unsupported (101) nanosheet comprising 6 cationic layers of t-Hf₀.₅Zr₀.₅O₂ (P42/nmc), indexed on a 3.6 × 3.6 × 5.2 Å cell, Hf and Zr in alternate planes, bare, doped with 1 N for O and 1 F for O per 45 Å² cell, dopants in the outermost cation layer / LDA on r²SCAN+rVV10 geometries (remark: the same calculation in r2SCAN+rVV10 missed its lab check; the doped film is only metastable; the doped film is only metastable with the dopants in the middle) / segregation energy E_seg relative to the slab center (negative = favorable) -0.888 eV per N